DFT results

γ-Cu9Al4, neutral V_{Cu} (site 4 of 6), 52-atom simulation cell / DFT (LDA) / near-Fermi-level density of states (DOS, window half-width ≈ 0.4 eV): 0.202 states/eV per atom
tetragonal TiAlN [I-4m2], Cr_{Ti}, 1 in every 10 substituted / r2SCAN+rVV10 / near-Fermi-level density of states (DOS, window half-width ≈ 0.4 eV): 0.450 states/eV per atom / spin polarization ratio near the Fermi energy: 0.65 % / net magnetic moment of the simulation cell (spin only): 0.718 μ_B / maximum local spin moment: 2.379 μ_B
tetragonal La5InTe4 [I4/m], neutral V_{Te}, 30-atom simulation cell / hybrid DFT (HSE06) / near-Fermi-level density of states (DOS, window half-width ≈ 0.4 eV): 0.424 states/eV per atom
triclinic Ag7In3 [P-1], neutral V_{Ag} (site 4 of 4), 30-atom simulation cell / HISS / near-Fermi-level density of states (DOS, window half-width ≈ 0.4 eV): 0.248 states/eV per atom